{"formula": "substitutional Mn on an Si site at the coincidence interface between tetragonal WSi2(110) and Si-terminated cubic 3C-SiC(111)", "case": "interfacial solute density of one atom per 0.71 nm², 4:9 surface cells in coincidence at 0.2°, SiC side strained by -1.7% and -2.5%", "xc": "r2SCAN meta-GGA", "remark": "not checked against measurements; an idealized interface, with no sites tried inside the SiC; may not be fully relaxed; includes a transfer of charge that parted faces wouldn't have", "energy of segregation to the SiC free surface created by fracture, from a substitutional site in bulk WSi2 (negative if exothermic) [eV]": 0.00}